{"formula": "polar orthorhombic hafnium oxide", "sg": "Pca21", "case": "Mg–N complex (Mg_Hf–N_O), charge +2, at a 3-fold site of O, C1 symmetry, local vibrational mode: the 2nd highest of 2, an asymmetric O-N-O stretch", "xc": "r²SCAN", "remark": "its lab check passed, but had no case like this", "isotope shift of the harmonic wavenumber (¹⁵N in place of ¹⁴N at the defect's N) [cm-1]": -18.1}
{"formula": "alpha-quartz germanium dioxide", "case": "F–Si complex (F_O–Si_Ge), charge +1, C1 symmetry, local vibrational mode: the 7th highest of 9, in a phonon gap", "xc": "r²SCAN", "remark": "its lab check passed, but had no case like this", "isotope shift of the harmonic wavenumber (³⁰Si in place of ²⁸Si at the defect's Si) [cm-1]": -1.8}
{"formula": "gallium nitride", "case": "Be–Be complex (Be_Ga–Be_i), charge +1, Cs symmetry, local vibrational mode: the 6th highest of 10, in a phonon gap", "xc": "r²SCAN", "remark": "its lab check passed, but had no case like this", "isotope shift of the harmonic wavenumber (¹⁵N in place of ¹⁴N at an N 1.79 Å from the defect's Be) [cm-1]": -8.7}
{"formula": "aluminum nitride", "case": "B–Y complex (B_Al–Y_Al), charge +1, Cs symmetry, local vibrational mode: the highest of 2, mainly a stretch of N-B", "xc": "r²SCAN", "isotope shift of the harmonic wavenumber (¹⁰B in place of ¹¹B at the defect's B) [cm-1]": 33.1, "isotope shift of the harmonic wavenumber (¹⁵N in place of ¹⁴N at an N 1.46 Å from the defect's B) [cm-1]": -11.6}
{"formula": "zinc telluride", "case": "Al–N complex (Al_Zn–N_Te), charge 0, C3v symmetry, local vibrational mode: the 3rd highest of 4 found about its light atoms", "xc": "r²SCAN", "remark": "further local modes may be missing", "isotope shift of the harmonic wavenumber (¹⁵N in place of ¹⁴N at the defect's N) [cm-1]": -1.8}
{"formula": "β-silicon nitride", "case": "Ge–Si complex (Ge_Si–Si_N), charge +2, Cs symmetry, local vibrational mode: the highest of 3, mainly a stretch of N-Si", "xc": "r²SCAN", "remark": "may lie within the host's longitudinal optical band", "isotope shift of the harmonic wavenumber (³⁰Si in place of ²⁸Si at the defect's Si) [cm-1]": -4.3}
{"formula": "2H-tungsten disulfide", "case": "Ta–H complex (Ta_W–H_i), 2H polytype, at the measured lattice, charge 0, C2v symmetry, local vibrational mode: the 2nd highest of 4", "xc": "r²SCAN", "isotope shift of the harmonic wavenumber (D in place of the defect's H) [cm-1]": -465.7, "harmonic H/D wavenumber ratio (D in place of the defect's H)": 1.411}
{"formula": "hexagonal lanthanum oxide", "sg": "P-3m1", "case": "N substituting for O (N_O), charge +4, at a 4-fold site of O, C1 but nearly Cs symmetry, local vibrational mode: the 3rd highest of 3, mostly of atoms other than the defect's N", "xc": "r²SCAN", "remark": "its lab check passed, but had no case like this", "isotope shift of the harmonic wavenumber (¹⁵N in place of ¹⁴N at the defect's N) [cm-1]": -1.9}
{"formula": "2H-tungsten diselenide", "sg": "P63/mmc", "case": "vacancy–H complex (v_Se–H_i), 2H polytype, at the measured lattice, charge 0, Cs symmetry, local vibrational mode: the highest of 3", "xc": "r²SCAN", "isotope shift of the harmonic wavenumber (D in place of the defect's H) [cm-1]": -349.0, "harmonic H/D wavenumber ratio (D in place of the defect's H)": 1.411}
{"formula": "bixbyite yttrium oxide", "case": "Al–O complex (Al_Y–O_i), charge -2, C1 symmetry, local vibrational mode: the 4th highest of 5", "xc": "r²SCAN", "remark": "its lab check passed, but had no case like this; may lie within the host's longitudinal optical band", "isotope shift of the harmonic wavenumber (¹⁸O in place of ¹⁶O at an O 1.83 Å from the defect's Al) [cm-1]": -8.3}
{"formula": "gallium arsenide", "case": "O–Si complex (O_As–Si_Ga), charge +2, Cs symmetry, local vibrational mode: the 4th highest of 4", "xc": "r²SCAN", "isotope shift of the harmonic wavenumber (³⁰Si in place of ²⁸Si at the defect's Si) [cm-1]": -6.7, "isotope shift of the harmonic wavenumber (¹⁸O in place of ¹⁶O at the defect's O) [cm-1]": -3.5}
{"formula": "monoclinic zirconia", "sg": "P21/c", "case": "Si–vacancy complex (Si_Zr–v_Zr), charge -4, C1 symmetry, local vibrational mode: the 3rd highest of 3, mainly a stretch of O-Si", "xc": "r²SCAN", "remark": "its lab check passed, but had no case like this", "isotope shift of the harmonic wavenumber (³⁰Si in place of ²⁸Si at the defect's Si) [cm-1]": -6.5, "isotope shift of the harmonic wavenumber (¹⁸O in place of ¹⁶O at an O 1.65 Å from the defect's Si) [cm-1]": -29.9}
{"formula": "magnesium oxide", "case": "B substituting for Mg (B_Mg), charge +1, C3v symmetry, local vibrational mode: the highest of 3, 2-fold degenerate", "xc": "r²SCAN", "remark": "its lab check passed, but had no case like this", "isotope shift of the harmonic wavenumber (¹⁰B in place of ¹¹B at the defect's B) [cm-1]": 41.5}
{"formula": "zinc oxide", "case": "N–vacancy complex (N_O–v_O), charge +2, Cs symmetry, local vibrational mode: the only one", "xc": "r²SCAN", "remark": "its lab check passed, but had no case like this", "isotope shift of the harmonic wavenumber (¹⁵N in place of ¹⁴N at the defect's N) [cm-1]": -19.7}
{"formula": "bixbyite indium oxide", "case": "N–Si complex (N_O–Si_In), charge +4, C1 symmetry, local vibrational mode: the 6th highest of 6 found about its light atoms", "xc": "r²SCAN", "remark": "its lab check passed, but had no case like this; the defect has a further local mode, which wasn't calculated; may lie within the host's longitudinal optical band", "isotope shift of the harmonic wavenumber (³⁰Si in place of ²⁸Si at the defect's Si) [cm-1]": -3.7, "isotope shift of the harmonic wavenumber (¹⁵N in place of ¹⁴N at the defect's N) [cm-1]": -6.2, "isotope shift of the harmonic wavenumber (¹⁸O in place of ¹⁶O at an O 1.49 Å from the defect's N) [cm-1]": -6.6}
{"formula": "alpha-alumina", "case": "C–N complex (C_O–N_O), charge 0, C1 symmetry, local vibrational mode: the only one", "xc": "r²SCAN", "remark": "its lab check passed, but had no case like this", "isotope shift of the harmonic wavenumber (¹³C in place of ¹²C at the defect's C) [cm-1]": -22.1, "isotope shift of the harmonic wavenumber (¹⁵N in place of ¹⁴N at the defect's N) [cm-1]": -3.5}
{"formula": "4H-SiC", "sg": "P63mc", "case": "interstitial C next to interstitial O, 4H polytype, charge -2, C1 symmetry, local vibrational mode: the 2nd highest of 4 found about its light atoms", "xc": "r²SCAN", "isotope shift of the harmonic wavenumber (¹³C in place of ¹²C at the defect's C) [cm-1]": -16.9, "isotope shift of the harmonic wavenumber (¹⁸O in place of ¹⁶O at the defect's O) [cm-1]": -3.4, "isotope shift of the harmonic wavenumber (¹³C in place of ¹²C at a C 1.47 Å from the defect's C) [cm-1]": -16.4}
{"formula": "indium phosphide", "case": "N–Si complex (N_P–Si_In), charge +1, C3v symmetry, local vibrational mode: the 5th highest of 6, in a phonon gap", "xc": "r²SCAN", "remark": "its lab check passed, but had no case like this", "isotope shift of the harmonic wavenumber (³⁰Si in place of ²⁸Si at the defect's Si) [cm-1]": -2.1, "isotope shift of the harmonic wavenumber (¹⁵N in place of ¹⁴N at the defect's N) [cm-1]": -0.9}